Calculated properties

crystal	method	remark	longest N–H bond in the adsorbed species [angstrom]
Ta(NH2)Br3 adsorbate on an ε-TaN(10-11) slab with N termination	rev-vdW-DF2	some starts fell apart, so it may be short-lived	1.03